Calculations on a (101)-oriented surface of Ag2 Au1 Mg2 Sc2 Zn1 [P-4m2] (terminated by 2 Sc, with AuZn beneath and, on the other side, terminated by 2 Ag, with 2 Mg beneath) with r²SCAN yield a mean E_surf of 1.31 J/m^2 and a mean direction-averaged surface stress (tensile positive) of 1.2 N/m. Calculations on a C dopant on an O site next to a F dopant on an O site in alpha-quartz SiO2 [P3_221] with HSE (remark: C_O–F_O(+1) has rearranged away from the named sites; C_O–F_O(0) has rearranged away from the named sites) yield an ε(+/0) − E_v of 1.46 eV and an E_c − ε(+/0) of 6.32 eV. With HSE, we obtain for a Cl dopant on a S site next to a Zn vacancy in zinc-blende ZnS [F-43m] a pair binding energy for (Cl_S-V_Zn) (q = -1) from Cl_S (q = +1) + V_Zn (q = -2) (energy cost of separating the pair) of 1.49 eV. With r2SCAN with HSE06 band edges, we obtain for a F dopant on an O site in Ga2 O7 Si2 [P2_1/c] (crystallographic site 4e, x/a = 0.3, y/b = 0.51, z/c = 0.15) a zero-phonon line (ZPL) for hole capture at q = 0 of 4.42 eV, a Franck–Condon shift for hole capture at charge 0 of 1.75 eV, an average vibrational quantum for hole capture by a center of charge 0 of 63 meV, a lower-bound Huang-Rhys factor for capture of a hole by the defect with charge 0 of 27.8, a classical energy barrier for hole capture by multiphonon emission at charge 0 of 1.02 eV and a peak emission energy E_em for hole capture at charge 0 (if radiative) of 2.67 eV.